{"compound": "a-InGaZnO₄ model prepared by cooling at 3 K/ps", "system": "O atom (neighbours Ga at 1.79 Å (which has 4 O), Zn at 1.90 Å (4 O), In at 2.15 Å (6 O)), defect-free, quenched sample 5", "method": "r2SCAN ΔSCF", "remark": "not checked against measurements; a learned potential made the glass", "core-level O 1s binding-energy shift (relative to its element's mean in the defect-free film) [eV]": 0.11}
{"compound": "α-cristobalite SiO₂(101) slab with single (Q3) silanols at a coverage of 4.9 nm⁻²", "system": "O atom (in C9H17HfN2O3; bonded to O and C; accepting an H bond from O) of the adsorbed product of the step O-Hf(C5H5)(NMe2)2* + O3 → O-Hf(C5H5)(NMe2)(NMeCH2-OOOH)* (earlier: HfCp(NMe2)3 binds at O-H and loses NMe2 as HNMe2), coverage 0.61 per nm²", "method": "r2SCAN ΔSCF on r2SCAN+rVV10 geometries", "remark": "not checked against measurements; the product may have lower forms; less sure, as electrons probably drifted into a level that the hole pulls down", "core-level O 1s binding-energy shift (relative to O bonded to O in gaseous O3) [eV]": -2.56, "final-state (screening) part of the O 1s shift (relative to O bonded to O in gaseous O3) [eV]": -1.94}